Computed values

Calculations on a silicon-site vacancy (VSi) in zincblende SiGe (an ordered alloy, charge -2, spin 1, about C3v symmetry, nucleus: Ge with 4 Si at 2.40 to 2.42 Å, 4.12 Å from the atom with the most spin, mean of 6 alike) with r2SCAN on HSE06 geometries (remark: the ground state is unsure) yield a N↑ − N↓ in the atom's Voronoi cell of 0.031 electrons.
With LC-ωPBE-D3(BJ)/SMD//B3LYP-D4, we obtain for the aqueous cleavage of the Si-O bond of Si(CH=CH2)(OH)2-OSiH3 (a cluster model of a low-k film or a silane's monolayer) by F⁻ (plus 3 explicit H2O, etchant conc. 1 M, proceeding associatively) (remark: this method missed its lab check; the change with temperature is unreliable) a log10 of the per-bond transition state theory rate in s⁻¹ at 80 °C in 1 M etchant of 0.7.
With PBEsol ΔSCF on r2SCAN+rVV10 geometries, we obtain for a C atom (in a molecule with no bond to the surface; bonded to 2 O and C) of intact adsorbed CF3COOH on α-cristobalite SiO<sub>2</sub>(101) with 4.9 Q³ silanols/nm² (adsorption density 0.61 nm⁻²) (remark: not checked against measurements; less sure, as electrons probably drifted into a level that the hole pulls down) a ΔBE(C 1s) vs. C bonded to 2 O and C in CF<sub>3</sub>COOH(g) of -0.60 eV.
Calculations on the gas-phase dissociative ionization e⁻ + MgH(iPr) → MgH + iPr⁺ + 2 e⁻ with B2GP-PLYP-D3(BJ)//ωB97X-D3(BJ) (remark: not checked against measurements) yield a 0 K thermochemical threshold energy of 9.46 eV.
Calculations on the reaction GaCl3* + pyridine(g) → GaCl3(py)* (py = pyridine) at a top Ga atom (originally bonded to 3 O) on β-Ga<sub>2</sub>O<sub>3</sub> (010), clean surface (1.37 nm^2 surface supercell) with r2SCAN+rVV10 (remark: not checked against measurements; a state may be metastable; the surface is metastable, as it has a lower form) yield a ligand uptake energy (negative = exothermic) of -0.91 eV.
With RPBE, we obtain for an isolated Cl adatom on clean, distorted cubic TaN(100) (remark: the same calculation in r2SCAN+rVV10 missed its lab check on barriers; the program warned about an electronic state; a soft, vacancy-free slab, unlike the real crystal) a hopping diffusion barrier E<sub>hop</sub> along the lowest-barrier direction of 0.415 eV and an E<sub>d</sub> (hopping, second easiest direction) of 0.583 eV.
Calculations on NbRh (Pmma) with PBEsol (remark: not checked against measurements; the lattice has imaginary phonons at 295 K in one or more functionals) yield a G/A (ballistic) across (001) of 0.934 ×10¹⁵ S/m², a G/A (ballistic) across (100) of 0.736 ×10¹⁵ S/m², a G/A (ballistic) across (010) of 1.00 ×10¹⁵ S/m², a G/A (ballistic) across (110) of 1.01 ×10¹⁵ S/m², a G/A (ballistic) across (101) of 0.927 ×10¹⁵ S/m² and a G/A (ballistic) across (011) of 1.07 ×10¹⁵ S/m².
Calculations on the gas-phase reaction SeH(OH) → Se + H2O with PBE0-D3(BJ) (remark: not checked against measurements) yield a reaction enthalpy at 298 K of 83.6 kJ mol⁻¹ and a reaction entropy change at 298 K, 1 bar of 103 J/(mol K).
With r2SCAN+rVV10, we obtain for the O adatom on the clean buckled-dimer Ge(100)-p(2×2) surface (0.78/nm² coverage) (remark: a bond of the surface opens) a substrate deformation energy E<sub>def</sub>,sub of 0.89 eV, an interaction energy of the deformed adsorbate and surface of -6.23 eV, a nonlocal dispersion component of E<sub>ads</sub> of -0.06 eV, a change in zero-point energy upon adsorption of 0.07 eV and a largest harmonic wavenumber of the adsorbed species of 767 cm-1.
With r2SCAN+rVV10//rev-vdW-DF2, we obtain for the reaction Al(C2H5)2(EtCp)* → Al(C2H5)2* + (EtCp)* on Al/Ni-terminated NiAl(110) (remark: the same calculation in rev-vdW-DF2 missed its lab check; only an estimate, as no saddle converged) a transition-state energy relative to the gas-phase reactant of -1.27 eV.
Calculations on a random distribution of interstitial nitrogen in W (Im-3m) (12.0 defects per 100 lattice sites) with PBEsol yield a shortest N–N distance of 2.39 Å, a minimum interatomic distance r<sub>min</sub> for N-W pairs of 1.90 Å and a shortest W–W distance of 2.49 Å.
With optB88-vdW//rev-vdW-DF2, we obtain for BH<sub>3</sub>* dissociation to BH<sub>2</sub>* + H* on (CH<sub>3</sub>)<sub>3</sub>CN/Mo(110) with 1.7 (CH<sub>3</sub>)<sub>3</sub>CN species/nm² (cell cross-section 1.75 nm^2) (remark: the same calculation in rev-vdW-DF2 missed its lab check on clean surfaces' barriers) an activation energy from the adsorbed reactant of 0.36 eV and an activation energy of the reverse reaction from the separately adsorbed products of 0.62 eV.
With ωB97M-V//PBE0-D3(BJ), we obtain for the gas-phase reaction Al(N(CH3)2)2(CH3O) → Al(N(CH3)2)(CH3N)(CH3O) + CH3 (remark: not checked against measurements) a reaction enthalpy at 298 K of 362.8 kJ mol⁻¹.
Calculations on a Zn atom (bonded to 4 O; 2.13 Å from the defect) at interstitial H (charge -1; as a hydroxyl; nearest metals Zn at 2.1 Å, Ga at 2.3 Å, Ga at 2.5 Å, In at 2.9 Å and In at 3.2 Å) in amorphous InGaZnO<sub>4</sub> quenched at 270 K/ps with r2SCAN (remark: not checked against measurements; a learned potential made the glass; metals trap two of the electrons, and in HSE06 such forms are almost never as stable as charge +1; includes a lasting rearrangement of the glass; without the cell's charged background, about 0.2 eV higher per unit of positive charge; with the core hole its sign may differ) yield an initial-state zinc 1s core-electron binding energy minus its mean value in the film without defects of 0.03 eV and an initial-state Zn 1s core-level binding energy shift relative to the same atom in the defect-free structure of -0.60 eV.
With one-shot HSE06 on r2SCAN+rVV10 orbitals and geometries, we obtain for a Pca2_1 Hf<sub>0.5</sub>Zr<sub>0.5</sub>O<sub>2</sub> (100) slab in vacuum (8 cation layers) (polarization along the c axis, alternating Hf/Zr layers, bare surfaces) (remark: not checked against measurements) a surface energy γ (mean of both faces) of 1.46 J m⁻², an energy with respect to the bulk monoclinic (P21/c) phase of 356.2 meV per cation and a bulk energy of the parent phase with respect to monoclinic P21/c bulk of 66.1 meV per cation.
Calculations on RuO4 adsorbed on Si-H/NH-terminated β-Si<sub>3</sub>N<sub>4</sub>(0001) (6.0 and 6.0 nm⁻², respectively) (in-plane cell area 1.50 nm², pressure of the gas 10 Pa) with transition-state theory on rev-vdW-DF2//r2SCAN+rVV10 (remark: not checked against measurements; an electron probably moves on adsorption) yield a log₁₀ of the equilibrium fractional surface coverage of the undissociated molecule at 250 °C, reactions excluded of -7.4.
Calculations on the surface reaction SiH<sub>3</sub>F_ads → SiH<sub>3</sub>_ads + F_ads on single-crystal Ir(111) with harmonic transition-state theory on r2SCAN+rVV10//rev-vdW-DF2 (remark: the same calculation in rev-vdW-DF2 missed its lab check on barriers; it probably has a faster way to split; only an estimate, as no saddle converged; a reactant or product has no intact minimum) yield a common logarithm of the rate constant of the back reaction in s⁻¹ per site, at 300 °C and unit coverages of 13.1.
With harmonic transition-state theory on RPBE//rev-vdW-DF2, we obtain for the dissociation step *Al(CH<sub>3</sub>)ClI → *AlClI + *CH<sub>3</sub> on the Al-terminated (001) facet of theta-phase CuAl<sub>2</sub> a log₁₀ of the forward rate constant k<sub>f</sub> (s⁻¹) at 200 °C of 2.7, a log₁₀ of the forward rate constant k<sub>f</sub> (s⁻¹) at 300 °C of 4.3, a log₁₀ of the forward rate constant k<sub>f</sub> (s⁻¹) at 400 °C of 5.5, a common logarithm of the rate constant of the back reaction in s⁻¹ per site, at 300 °C and unit coverages of 5.1 and a log10 of the reaction probability per gas-surface collision at 300 °C of -4.6.
Calculations on perovskite SrTiO3 with 1 Zn for Ti and 2 La for Sr in 4 formula units (lowest arrangement found, stress-free, space group P1, pseudocubic axes a ≤ b ≤ c, single domain at 0 K and fixed strain) with r2SCAN+rVV10 with PBEsol's Born charges and ε∞ (remark: this method missed its lab check; the cell is polar, so this may be a frozen ferroelectric's response; omits the quantum motion that keeps real SrTiO3 non-polar) yield a ⟨ε<sub>s</sub>⟩ of 90.3, a static k-value in the a direction of 154, a static permittivity in the b direction of 61.2 and a static permittivity ε<sub>c</sub> of 56.1.
Calculations on iron on the aluminum site (FeAl) in RuAl (Pm-3m) with r2SCAN yield a q<sub>Bader</sub>(Fe) of 0.52 e, a Fe site moment, m(Fe) of 2.78 Bohr magnetons, a relaxation volume ΔV<sub>rel</sub> of -1.1 Å³, a shortest Fe-Ru interatomic distance of 2.56 Å and a shortest Fe-Al interatomic distance of 2.99 Å.
With PBEsol ΔSCF on r2SCAN+rVV10 geometries, we obtain for a surface Ti atom (bonded to 5 N, and to C of the adsorbate; 0.1 Å above the adsorbate-free surface's top heavy atom) beside intact adsorbed pyridine on clean TiN(100) surface (adsorption density 0.86 nm⁻²) (remark: its lab check passed, but had no case like this) a Ti 2p3/2 BE shift from the substrate signal of 0.17 eV.
With optB88-vdW//rev-vdW-DF2, we obtain for Hf(HCl)NCl adsorbed on Hf/N-terminated HfN(100) (remark: the same calculation in rev-vdW-DF2 missed its lab check; the program warned about an electronic state) a ΔE<sub>f</sub> [Hf(s), HCl(g), NH<sub>3</sub>(g), H<sub>2</sub>(g) reference] of -3.27 eV.
With DLPNO-CCSD(T)/CBS//B3LYP-D4 plus ωB97M-V/SMD solvation with no outer waters, we obtain for the reaction of [Hf(OH)<sub>2</sub>(H<sub>2</sub>O)<sub>6</sub>]²⁺ with C<sub>2</sub>H<sub>4</sub>O<sub>2</sub> in water to give [Hf(C<sub>2</sub>H<sub>3</sub>O<sub>2</sub>)(OH)(H<sub>2</sub>O)<sub>4</sub>]²⁺ and 3 H<sub>2</sub>O (ligand, in any protonation state: acetate) (remark: not checked against measurements, and ωB97M-V/SMD's mean absolute error on binding constants is 8.1 log units) a base-10 logarithm of the equilibrium constant at 25 °C of 7.9.
Calculations on the reaction Ga(CH3)3(g) + H* → Ga(CH3)2* + CH4(g) (exchange with a surface group; the molecule's C atom bonds to the surface group's H atom, and the rest of the molecule stays on the surface) at a surface P atom on H-covered 2×2 In<sub>0.5</sub>Ga<sub>0.5</sub>P(001) surface (one H per dimer, 1.28 nm² cell) with r2SCAN+rVV10 (remark: one random arrangement of the alloy) yield a difference in zero-point energy between the transition state and the adsorbed state of -0.07 eV, a ΔE<sub>ZPE</sub> of the TS with respect to the separated reactants of -0.02 eV, a ZPE(adsorbed state before reaction) − ZPE(separated reactants) of 0.04 eV and a change in zero-point energy from the separated reactants to the separated products of 0.06 eV.